oxygen vacancy (V_O) close to the interface between amorphous Al₂O₃ and amorphous InGa₃Zn₂O₈, a-InGa₃Zn₂O₈ side, 2.4 Å from interface 1, local coordination 2 Ga + 2 Zn by HSE06 hybrid DFT (remark: one site in one model; this method missed its lab check) -> isotropic Ga-69 hyperfine coupling constant of the atom with the largest spin density, charge state +1 2352.4 MHz